{"compound": "substrate-free Hf₀.₅Zr₀.₅O₂ film with a thickness of 8 cation layers, cut parallel to the (001) plane of the polar Pca21 crystal", "system": "polar axis: c, ordering: alternate Hf/Zr planes, supercell: 1×2, O²⁻ transferred from negative to positive face: 1 per 53 Å²", "method": "r²SCAN+rVV10", "remark": "not checked against measurements", "ECN of cation layer 7 from the P+ surface": 6.4, "ECN of cation layer 8 from the P+ surface": 5.1}
{"compound": "substrate-free HfO₂ film with a thickness of 8 cation layers, cut parallel to the (011) plane of the polar Pca21 crystal", "system": "polarization axis c, +3% applied biaxial strain, 1 OH⁻ bound to the positively poled surface and as many H⁺ to the negatively poled one per 39 Å² cell", "method": "r²SCAN+rVV10", "remark": "not checked against measurements", "ECN of cation layer 7 from the P+ surface": 6.6, "ECN of cation layer 8 from the P+ surface": 5.2}
{"compound": "substrate-free ZrO₂ film with a thickness of 8 cation layers, cut parallel to the (101) plane of the polar Pca21 crystal", "system": "bulk P ∥ c, 1 × [substitutional N_O on the +P face, H⁺(ads) on the −P face] per 37 Å² cell", "method": "r²SCAN+rVV10", "remark": "not checked against measurements", "ECN of cation layer 7 from the P+ surface": 6.4, "ECN of cation layer 8 from the P+ surface": 5.0}